DFT results

bare Ru(0001) versus methylated amorphous SiO2 (a model of SiOCH), with 2.8 Si-CH3 and 1.4 OH per nm², initial uptake of tricarbonyl(1,3-cyclohexadiene)ruthenium after the inhibitor aniline (100 Pa; a full layer wherever it stays), precursor at 10 Pa
functional: transition-state theory on optB88-vdW//r²SCAN+rVV10 (no better than guessing on published processes)
remark: r2SCAN+rVV10 missed its lab check on sticking probabilities; first steps on ideal surfaces, not a film's selectivity; one patch of a glass that a learned potential made; the limits are for a further step that takes 1 s or no time; the slab may have a lower form; this approach missed its lab check on selectivity; uptake on Ru(0001) is rough; uptake on SiOCH is rough
lower limit of log10 of the uptake-rate ratio Ru(0001)/SiOCH at 150 °C: 11.7
lower limit of log10 of the uptake-rate ratio Ru(0001)/SiOCH at 250 °C: 10.7
lower limit of log10 of the uptake-rate ratio Ru(0001)/SiOCH at 350 °C: 10.0
upper bound of log_10(r_Ru(0001)/r_SiOCH), r = uptake rate, at 150 °C: 13.3
upper bound of log_10(r_Ru(0001)/r_SiOCH), r = uptake rate, at 250 °C: 12.6
upper bound of log_10(r_Ru(0001)/r_SiOCH), r = uptake rate, at 350 °C: 11.4